Computed values

## MnPd$_{14}$Sn (P4/mmm, #123)
r2SCAN meta-GGA results
B$_0$: 175 GPa

## K$_3$PtH$_5$ (P4/mbm, #127)
r2SCAN meta-GGA results
B$_0$: 20 GPa

## La6Bi2As3Te (C2/m)
r2SCAN+rVV10 results
B$_0$: 64 GPa

## Zr$_5$TaSi$_4$ (P4/m, #83)
r2SCAN meta-GGA results
B$_0$: 150 GPa

## ordered Rb$_{1.5}$Na$_{0.5}$WO$_4$ (P$\bar{3}$m1, #164)
r2SCAN meta-GGA results
B$_0$: 29 GPa

## Ti2N (P-31m)
r2SCAN meta-GGA results
B$_0$: 212 GPa

## cesium uranyl nitrate (R$\bar{3}$c, #167)
r2SCAN meta-GGA results
B$_0$: 11 GPa

## CuTi(PO$_4$)$_2$ (P2$_1$/m, #11)
r2SCAN meta-GGA results
B$_0$: 39 GPa

## Fe$_2$Pt$_9$Au (P4/mmm, #123)
r2SCAN meta-GGA results
B$_0$: 241 GPa

## Ti$_4$AlGe$_7$ (I$\bar{4}$m2, #119)
r2SCAN meta-GGA results
B$_0$: 119 GPa

## Ti4SnC2Sb (P-6m2)
r2SCAN meta-GGA results
B$_0$: 145 GPa

## BeAs2 (C2/c)
r2SCAN meta-GGA results
B$_0$: 77 GPa

## MgPd$_2$Ga (Fm$\bar{3}$m, #225)
r2SCAN meta-GGA results
B$_0$: 135 GPa

## In$_2$HfF$_6$ (P$\bar{3}$m1, #164)
r2SCAN meta-GGA results
B$_0$: 12 GPa

## LuAP (P6$_3$/mmc, #194)
r2SCAN meta-GGA results
B$_0$: 200 GPa

## SrHCl$_3$ (P2$_1$/c, #14)
r2SCAN meta-GGA results
B$_0$: 28 GPa